DFT results

r2SCAN meta-GGA predicts that the (010) facet of Al4 Co1 Ni4 Ti1 (Cm, No. 8) (thickness t = 6.1 Å) has a mean distance to the nearest neighbour of 2.426 Å, a distance between the film's outermost nuclei of 4.317 Å and a shortest distance between two atoms of 2.359 Å.

HSE06 hybrid DFT predicts that the (010) facet of zinc metasilicate (Pnc2, No. 30) (thickness t = 14.4 Å) has a mean distance to the nearest neighbour of 1.767 Å, a distance between the film's outermost nuclei of 14.20 Å and a shortest distance between two atoms of 1.597 Å.

DFT (PBEsol) predicts that a (110) slab of Ag5 Mg4 Zn1 (approximately 9 Å thick, with In on the outermost Mg sites) has a mean distance to the nearest neighbour of 2.794 Å, a height between the outermost atoms of 7.392 Å and a distance from a replaced site to the nearest atom of the rest of the film of 2.807 Å.

HSE06 hybrid DFT predicts that the (110) facet of Cl1 K1 O1 Rb2 (Cmcm, No. 63) (thickness t = 15.8 Å) has a mean distance to the nearest neighbour of 2.756 Å, a distance between the film's outermost nuclei of 14.39 Å and a shortest distance between two atoms of 2.527 Å.

r2SCAN meta-GGA predicts that the (11-20) facet of As1 C2 Hf4 Se1 (P-6m2, No. 187) (thickness t = 6.8 Å) has a mean distance to the nearest neighbour of 2.319 Å, a distance between the film's outermost nuclei of 5.902 Å and a shortest distance between two atoms of 2.168 Å.

r2SCAN meta-GGA predicts that the (001) facet of Sn1 Ta1 Ti1 (I4/mmm, No. 139) (thickness t = 14.6 Å) has a mean distance to the nearest neighbour of 2.819 Å, a distance between the film's outermost nuclei of 11.92 Å and a shortest distance between two atoms of 2.818 Å.

r2SCAN meta-GGA gives the (110) surface of Ti5Rh4Pt (P4/mmm) (8.2 Å film) a mean distance to the nearest neighbour of 2.605 Å, a distance between the film's outermost nuclei of 6.665 Å and a shortest distance between two atoms of 2.519 Å.

DFT (PBEsol) predicts that a (110) slab of In1 La1 (approximately 14 Å thick, with Ag on the outermost In sites) has a mean distance to the nearest neighbour of 3.206 Å, a height between the outermost atoms of 10.75 Å and a distance from a replaced site to the nearest atom of the rest of the film of 3.099 Å.

DFT (PBEsol) gives the (100) facet of Ga1 Ni3 Pt4 (I4/mmm, No. 139) (thickness t = 3.8 Å) a mean distance to the nearest neighbour of 2.515 Å, a distance between the film's outermost nuclei of 2.278 Å and a shortest distance between two atoms of 2.458 Å.

r2SCAN meta-GGA gives the (10-10) facet of Ca3 Sn1 (P6_3/m, No. 176) (thickness t = 12.4 Å) a mean distance to the nearest neighbour of 3.309 Å, a distance between the film's outermost nuclei of 12.07 Å and a shortest distance between two atoms of 3.233 Å.

DFT (PBEsol) predicts that the (100) facet of C1 Si1 Zr2 (Pmn2_1, No. 31) (thickness t = 6.4 Å) has a mean distance to the nearest neighbour of 2.138 Å, a distance between the film's outermost nuclei of 4.798 Å and a shortest distance between two atoms of 1.944 Å.

DFT (PBEsol) predicts that a (001) slab of Au1 In1 La1 (~12 Å thick, indexed on the ordered crystal's axes, outermost La replaced by Ca) has a mean distance to the nearest neighbour of 2.887 Å, a height between the outermost atoms of 11.02 Å and a distance from a replaced site to the nearest atom of the rest of the film of 3.037 Å.